Computed values

[r²SCAN+rVV10] monoclinic HfO2(-111) slab with a hydroxylated surface, OH densities 2.3 per nm² (terminal) and 2.3 per nm² (bridging), etch step *Hf + *OH + HCl(g) + H2O(g) → *Hf-Cl + H2O(g) + H2O(g) (HCl turning OH into H2O, with H2O as the proton's relay), surface area of 1.31 nm² per cell: length of the new Hf-Cl bond in the product = 2.46 Å